HSE06 run on monoclinic BiGe2SbSe5 in Cm, no. 8, Bi_{Sb} (q = 0) center, 36-atom cell finished: theoretical largest spacing between adjacent energy levels near the Fermi level = 0.454 eV, theoretical HOMO-LUMO energy gap ΔE_HL = 0.454 eV
HSE06 run on orthorhombic Cd3Hg2S4Se in F222, no. 22, Zn_{Cd} center (site 2 of 2), 1 in 9 finished: theoretical largest spacing between adjacent energy levels near the Fermi level = 1.029 eV, theoretical HOMO-LUMO energy gap ΔE_HL = 1.029 eV
TASK run on pyrochlore-type indium pyrosilicate, Cr_{Si} center, 1 in 8 finished: theoretical largest spacing between adjacent energy levels near the Fermi level = 2.116 eV, theoretical HOMO-LUMO energy gap ΔE_HL = 0.313 eV
HSE06 run on monoclinic Cd2Hg4Se3Te3 in Cm, no. 8, V_{Te} (q = 0) center (next to 1 Cd and 3 Hg), 36-atom cell finished: theoretical largest spacing between adjacent energy levels near the Fermi level = 1.021 eV, theoretical HOMO-LUMO energy gap ΔE_HL = 1.021 eV
DSH run on trigonal carborundum in P3m1, no. 156 finished: theoretical largest spacing between adjacent energy levels near the Fermi level = 2.881 eV, theoretical HOMO-LUMO energy gap ΔE_HL = 2.881 eV [experiment: SiC (phase not stated): band gap 3.0 eV (indirect, at low temperature)]
r²SCAN+D3(BJ)-ATM run on orthorhombic Sb2Sr2Zn in Cmc2_1, no. 36, Ga_{Zn} center, 1 in 6 finished: theoretical largest spacing between adjacent energy levels near the Fermi level = 0.541 eV, theoretical HOMO-LUMO energy gap ΔE_HL = 0.000 eV
TASK run on monoclinic AgCrSe3Sr in P2_1/m, no. 11, Br_{Se} center (next to 3 Ag and 1 Cr), 8.33% Br finished: theoretical largest spacing between adjacent energy levels near the Fermi level = 0.210 eV, theoretical HOMO-LUMO energy gap ΔE_HL = 0.000 eV
DD-r²SCANH run on monoclinic N6Ta3Y in P2_1/m, no. 11 finished: theoretical largest spacing between adjacent energy levels near the Fermi level = 1.313 eV, theoretical HOMO-LUMO energy gap ΔE_HL = 1.313 eV